First-principles data

Formula	Space group	Functional	Volume in a learned potential, at its own relaxed structure [Å³ per atom]	Formation energy in a learned potential, at its own relaxed structures [eV per atom]	Energy above rivals in a learned potential, at its own relaxed structures [meV per atom]
BiO5Sc2	Amm2, #38	the learned potential PET-MAD, at its own relaxed structure and not DFT's	14.50	-2.764	71
Zn3AlAs3	P63/mmc	the learned potential PET-MAD, at its own relaxed structure and not DFT's	19.94	-0.171	168
S3Si	P-1, #2	the learned potential PET-MAD, at its own relaxed structure and not DFT's	26.98	-0.556	13
Ba2GaO3	P21, #4	the learned potential PET-MAD, at its own relaxed structure and not DFT's	19.08	-2.495	77